DFT results

Calculations on C20H24As2Cl2O4S4 (P-1) with r²SCAN with spin–orbit coupling yield a spin splitting ΔEVB of 0.00 meV, a spin-splitting parameter α of the valence band of 0.00 eV Å, a CB spin splitting of 0.00 meV and a spin-splitting parameter α of the conduction band of 0.00 eV Å. Calculations on C9H14N2O7 (#4) with r²SCAN+rVV10 yield a mean atomic volume of 8 Å^3/atom.